Calculations on the Ru interstitial in stibnite Sb2S3 with r²SCAN+rVV10 (remark: this charge state isn't settled) yield a shortest Ru–S bond length, q = +4 of 2.40 Å.